{"compound": "1T-PdSe2", "system": "at p = 4 GPa", "method": "r²SCAN+rVV10", "density of states within about 0.2 eV of the Fermi level [states/eV per atom]": 0.387, "mean Fermi velocity [10⁵ m/s]": 5.868}
{"compound": "In4Cu3", "space_group": "No. 65", "system": "cell parameters taken from Rh3In4", "method": "LDA (VWN)", "density of states within about 0.2 eV of the Fermi level [states/eV per atom]": 0.337}
{"compound": "Zn4NiSc", "space_group": "No. 187", "method": "OFR2", "density of states within about 0.2 eV of the Fermi level [states/eV per atom]": 0.505}
{"compound": "SrAu5", "space_group": "F-43m", "method": "AM05", "remark": "doubtful", "density of states within about 0.2 eV of the Fermi level [states/eV per atom]": 0.351}
{"compound": "InIr2Zr", "space_group": "No. 47", "method": "HSE06", "density of states within about 0.2 eV of the Fermi level [states/eV per atom]": 0.213, "mean Fermi velocity [10⁵ m/s]": 8.651}
{"compound": "Y3SiC", "space_group": "No. 221", "system": "cell parameters taken from Sc3SiC", "method": "r2SCAN", "density of states within about 0.2 eV of the Fermi level [states/eV per atom]": 0.303}
{"compound": "SnMn2Se4", "space_group": "No. 65", "system": "cell parameters taken from Mn2SnS4", "method": "PBEsol", "density of states within about 0.2 eV of the Fermi level [states/eV per atom]": 0.316, "largest spin moment on one atom [μB]": 3.798}
{"compound": "RbCO3", "space_group": "No. 167", "system": "biaxial ε_∥ = -3.6%, (11-20) plane", "method": "HSE06", "remark": "doubtful: the average over energy may be far from the value at the Fermi level itself, and can even change the other way", "density of states within about 0.2 eV of the Fermi level [states/eV per atom]": 1.076}
{"compound": "NbHfCN", "space_group": "No. 160", "method": "GAM", "density of states within about 0.2 eV of the Fermi level [states/eV per atom]": 0.343, "mean Fermi velocity [10⁵ m/s]": 6.435}
{"compound": "Ga2AlP2As", "space_group": "P-3m1", "method": "optPBE-vdW", "density of states within about 0.2 eV of the Fermi level [states/eV per atom]": 0.453}
{"compound": "Co6MoNb", "space_group": "No. 123", "method": "LDA", "density of states within about 0.2 eV of the Fermi level [states/eV per atom]": 1.178, "spin polarisation near the Fermi level [%]": -12.00, "largest spin moment on one atom [μB]": 0.853}
{"compound": "RhW", "space_group": "No. 51", "system": "(010)-plane biaxial strain: +2.4%, cell clamped out of plane", "method": "optB88-vdW", "density of states within about 0.2 eV of the Fermi level [states/eV per atom]": 0.787, "mean Fermi velocity [10⁵ m/s]": 4.998}
{"compound": "PtTa3B4", "space_group": "No. 47", "method": "WC", "density of states within about 0.2 eV of the Fermi level [states/eV per atom]": 0.397}
{"compound": "Co3Ru3MoTi", "space_group": "No. 115", "method": "BLYP", "density of states within about 0.2 eV of the Fermi level [states/eV per atom]": 1.180}
{"compound": "Ga3V2Nb", "space_group": "No. 12", "method": "LDA", "density of states within about 0.2 eV of the Fermi level [states/eV per atom]": 0.644}
{"compound": "Fe2Ca2OS2F2", "space_group": "No. 139", "method": "r²SCAN+SOC", "density of states within about 0.2 eV of the Fermi level [states/eV per atom]": 0.245, "largest spin moment on one atom [μB]": 3.531, "largest orbital moment on one atom, in size [μB]": 0.051}
{"compound": "SnInZr2", "space_group": "No. 123", "method": "WC", "density of states within about 0.2 eV of the Fermi level [states/eV per atom]": 0.576, "mean Fermi velocity [10⁵ m/s]": 4.951}
{"compound": "In2GaZnAu4Eu2", "space_group": "No. 21", "method": "r2SCAN", "density of states within about 0.2 eV of the Fermi level [states/eV per atom]": 0.844, "spin polarisation near the Fermi level [%]": 47.05, "shear modulus (Hill average) [GPa]": 11.98, "Young's modulus (Hill average) [GPa]": 34.13, "largest spin moment on one atom [μB]": 6.871, "Poisson's ratio (Hill average)": 0.424}
{"compound": "AgGeP", "space_group": "No. 160", "system": "cell parameters taken from NaGeP", "method": "PBEsol", "density of states within about 0.2 eV of the Fermi level [states/eV per atom]": 0.297, "mean Fermi velocity [10⁵ m/s]": 5.403}
{"compound": "TaScP", "space_group": "No. 129", "method": "TPSS", "density of states within about 0.2 eV of the Fermi level [states/eV per atom]": 0.521}
{"compound": "perovskite AlTi3C", "method": "LDA", "density of states within about 0.2 eV of the Fermi level [states/eV per atom]": 0.568}
{"compound": "In2Zr", "space_group": "No. 70", "method": "r2SCAN", "density of states within about 0.2 eV of the Fermi level [states/eV per atom]": 1.005, "Drude plasma energy (mean over directions) [eV]": 3.768, "resistivity times mean free path, ρλ (mean over directions) [10⁻¹⁶ Ω m²]": 14.12}
{"compound": "GaCuSe2", "space_group": "No. 156", "method": "r²SCAN+SOC", "density of states within about 0.2 eV of the Fermi level [states/eV per atom]": 0.131}
{"compound": "CdSn2As2", "space_group": "R-3m", "method": "rVV10", "density of states within about 0.2 eV of the Fermi level [states/eV per atom]": 0.316}